First-principles data

## clean molybdenum (110) surface, reaction Mo(NMe2)4 → Mo(NMe2)3* + NMe2* (Mo(NMe2)4 = tetrakis(dimethylamido)molybdenum) at a full inhibitor layer of acetylacetone (enol) (bound by Hacac → C5H7O2* + ½ H2; 3.3 per nm²), less one molecule per cell,, 1.54 nm² periodic slab, gas held at 10 Pa
transition-state theory on optB88-vdW//r²SCAN+rVV10 results
remark: not checked against measurements; a product has no bond to the surface, and might desorb; a structure isn't fully relaxed; from a constrained structure, not a true saddle; the product can fall back, so it assumes a further step that takes 1 s; with estimated vibrations
log10 of the net rate per site in s⁻¹ at 150 °C, ignoring competing reactions: -16.2
log10 of the net rate per site in s⁻¹ at 250 °C, ignoring competing reactions: -16.4
log10 of the net rate per site in s⁻¹ at 350 °C, ignoring competing reactions: -16.5

## amorphous SiO<sub>2</sub> with a methylated surface, used as a model of SiOCH, having 2.8 Si-CH<sub>3</sub> and 1.4 OH per square nanometer, reaction O-H* + AlMe3 → O-AlMe2* + CH4 (AlMe3 = trimethylaluminium), 1.45 nm² periodic slab, gas held at 10 Pa
transition-state theory on r²SCAN+rVV10 results
remark: this method missed its lab check on sticking probabilities; one patch of a glass that a learned potential made; the slab may have a lower form
log10 of the net rate per site in s⁻¹ at 150 °C, ignoring competing reactions: 4.5
log10 of the net rate per site in s⁻¹ at 250 °C, ignoring competing reactions: 4.3
log10 of the net rate per site in s⁻¹ at 350 °C, ignoring competing reactions: 3.9
log10 of the net rate per site in s⁻¹ at 450 °C, ignoring competing reactions: 3.4

## amorphous Si3N4 with 4.3 NH2 and 4.3 NH per nm², reaction C2H5S2* + H* → ethanedithiol at a full inhibitor layer of 1,2-ethanedithiol (bound by ethanedithiol + NH2* → C2H5S2* + NH3; 3.4 per nm²), 1.16 nm² cell
transition-state theory on ωB97M-V//r²SCAN+rVV10 results
remark: r2SCAN+rVV10 missed its lab check on layers' densities and losses; a lower path may exist; its edge-sharing tetrahedra may be unusually reactive; one patch of a glass that a learned potential made; the adsorbed product is no minimum; the products lie above the transition state; the reference surface relaxed to a lower form; the slab has a lower form; with estimated vibrations
log10 of the net rate per site in s⁻¹ at 150 °C, ignoring competing reactions: -23.8
log10 of the net rate per site in s⁻¹ at 250 °C, ignoring competing reactions: -15.9
log10 of the net rate per site in s⁻¹ at 350 °C, ignoring competing reactions: -10.6
log10 of the net rate per site in s⁻¹ at 450 °C, ignoring competing reactions: -6.8

## clean copper (111) surface, reaction Ta(NMe2)5 → Ta(NMe2)4* + NMe2* (Ta(NMe2)5 = pentakis(dimethylamido)tantalum) at a full inhibitor layer of butanethiol (bound by BuSH → C4H9S* + ½ H2; 6.1 per nm²), less one molecule per cell,, 1.48 nm² periodic slab, gas held at 10 Pa
transition-state theory on optB88-vdW//r²SCAN+rVV10 results
remark: not checked against measurements; a product has no bond to the surface, and might desorb; a surface atom is drawn up, over an unknown barrier; an unconfirmed saddle; the product can fall back, so it assumes a further step that takes 1 s; with estimated vibrations
log10 of the net rate per site in s⁻¹ at 150 °C, ignoring competing reactions: -29.6
log10 of the net rate per site in s⁻¹ at 250 °C, ignoring competing reactions: -26.8
log10 of the net rate per site in s⁻¹ at 350 °C, ignoring competing reactions: -24.9